First-principles data

* AuCa2In4Ni in Amm2: HSE06 mean density of states in a window of roughly ±0.2 eV centred on EF 0.308 states/eV per atom
* Ca2HfSb4Zr in P2/m: LAK mean density of states in a window of roughly ±0.2 eV centred on EF 0.176 states/eV per atom
* Ir5Re in Cmmm, ε_biax = +1.5% in the (001) plane: LDA mean density of states in a window of roughly ±0.2 eV centred on EF 0.798 states/eV per atom, energy difference ΔE with respect to the unstrained lattice 12.26 meV per atom, mean in-plane normal stress in the tension-positive convention 9.218 GPa
* CaIr2O6 in P-31m: PBEsol mean density of states in a window of roughly ±0.2 eV centred on EF 0.737 states/eV per atom, spin polarisation near the Fermi level 58.22 %, arithmetic mean of the Voigt and Reuss shear moduli 41.38 GPa, VRH Young's modulus 109.5 GPa, c11 221.9 GPa, c12 134.2 GPa
* NbTiV4 in F-43m: rev-vdW-DF2 mean density of states in a window of roughly ±0.2 eV centred on EF 1.793 states/eV per atom
* rock-salt NTi in Fm-3m: HSE06 mean density of states in a window of roughly ±0.2 eV centred on EF 0.329 states/eV per atom, ⟨vF⟩ 9.116 10⁵ m/s
* AlAu3Zn2 in Cmmm, at p = 5 GPa: TASK mean density of states in a window of roughly ±0.2 eV centred on EF 0.205 states/eV per atom
* Ti5Ir in P4/mmm: revTPSS mean density of states in a window of roughly ±0.2 eV centred on EF 1.215 states/eV per atom
* Y3Hg2Ga in P4/mmm: r2SCAN mean density of states in a window of roughly ±0.2 eV centred on EF 0.701 states/eV per atom
* MgZrCo4 in F-43m: PBEsol mean density of states in a window of roughly ±0.2 eV centred on EF 1.253 states/eV per atom, spin polarisation near the Fermi level -48.92 %, arithmetic mean of the Voigt and Reuss shear moduli 72.25 GPa, VRH Young's modulus 189.8 GPa, c11 246.7 GPa, c12 131.2 GPa
* C2Hf4InSe in P-6m2: r²SCAN+rVV10 mean density of states in a window of roughly ±0.2 eV centred on EF 0.165 states/eV per atom
* C2N2TaZr3 in P-6m2: PBEsol+SOC mean density of states in a window of roughly ±0.2 eV centred on EF 0.369 states/eV per atom
* Al5CoLa in P4/mmm, at p = 1.5 GPa: M11-L mean density of states in a window of roughly ±0.2 eV centred on EF 0.267 states/eV per atom
* Mn2FeNi in Pmm2, at 4 GPa: PBEsol mean density of states in a window of roughly ±0.2 eV centred on EF 1.135 states/eV per atom, ⟨vF⟩ 2.229 10⁵ m/s
* TiTaGaC in P-3m1, +3% biaxial strain in the (0001) plane, other dimensions held: r2SCAN mean density of states in a window of roughly ±0.2 eV centred on EF 0.320 states/eV per atom, energy difference ΔE with respect to the unstrained lattice 31.74 meV per atom, mean in-plane normal stress in the tension-positive convention 11.39 GPa
* AuTiZr in Imma, cell parameters taken from ZrTiIr: HISS mean density of states in a window of roughly ±0.2 eV centred on EF 1.059 states/eV per atom
* Ba2IrCu in R3m, at 2 GPa: HSE06 mean density of states in a window of roughly ±0.2 eV centred on EF 0.272 states/eV per atom
* BCo2NiY in P4/mmm, cell parameters taken from YRh2NiB: r²SCAN+SOC mean density of states in a window of roughly ±0.2 eV centred on EF 0.484 states/eV per atom, largest atomic spin magnetic moment 1.641 μB, largest single-atom μ_orb (magnitude) 0.045 μB
* La4AlGa3 in Cm, -1% biaxial strain in the (001) plane: HSE06 mean density of states in a window of roughly ±0.2 eV centred on EF 0.625 states/eV per atom, energy difference ΔE with respect to the unstrained lattice 1.892 meV per atom, mean in-plane normal stress in the tension-positive convention -0.913 GPa
* CCo3Mg in Pm-3m, cell parameters taken from Co3ZnC: PBEsol mean density of states in a window of roughly ±0.2 eV centred on EF 0.698 states/eV per atom, spin polarisation near the Fermi level -42.10 %, largest atomic spin magnetic moment 0.362 μB
* Co7Ga in Fm-3m: MS-B86bl mean density of states in a window of roughly ±0.2 eV centred on EF 0.675 states/eV per atom, spin polarisation near the Fermi level -43.35 %, largest atomic spin magnetic moment 1.626 μB
* NiTi in Pnma, cell parameters taken from TiIr: vdW-DF-cx (remark: doubtful: the average over energy may be far from the value at the Fermi level itself, and can even change the other way) mean density of states in a window of roughly ±0.2 eV centred on EF 1.059 states/eV per atom
* LuO4Sr in Cm: WC (remark: doubtful: a missing or small moment may come from starting with too little spin, or none) mean density of states in a window of roughly ±0.2 eV centred on EF 0.978 states/eV per atom
* CNTa2 in P3m1: AM05 mean density of states in a window of roughly ±0.2 eV centred on EF 0.585 states/eV per atom, ⟨vF⟩ 3.486 10⁵ m/s
* Hf2NbSe2Te4 in P3m1: r²SCAN+D3(BJ)-ATM mean density of states in a window of roughly ±0.2 eV centred on EF 0.367 states/eV per atom
* C3GeSi4 in P-43m, biaxially strained by +1.6% in the (001) plane, cell otherwise fixed: r2SCAN mean density of states in a window of roughly ±0.2 eV centred on EF 0.100 states/eV per atom, energy difference ΔE with respect to the unstrained lattice 7.700 meV per atom, mean in-plane normal stress in the tension-positive convention 5.908 GPa
* CN2Ti4 in I4/mmm, cell parameters taken from Hf4CN2: rev-vdW-DF2 mean density of states in a window of roughly ±0.2 eV centred on EF 0.749 states/eV per atom
* NbRu2Zr in Fm-3m: SCAN mean density of states in a window of roughly ±0.2 eV centred on EF 0.896 states/eV per atom, ⟨vF⟩ 3.504 10⁵ m/s
* AlNb5 in Cmmm, at p = 7.5 GPa: r2SCAN mean density of states in a window of roughly ±0.2 eV centred on EF 0.819 states/eV per atom
* Ag2AlSiZn4 in P-6m2: LDA (VWN) mean density of states in a window of roughly ±0.2 eV centred on EF 0.307 states/eV per atom
* Sr2NiGe in R3m: LDA mean density of states in a window of roughly ±0.2 eV centred on EF 0.838 states/eV per atom, ⟨vF⟩ 2.393 10⁵ m/s
* Al3CuHf3Si2 in P-62m: HSE06 mean density of states in a window of roughly ±0.2 eV centred on EF 0.213 states/eV per atom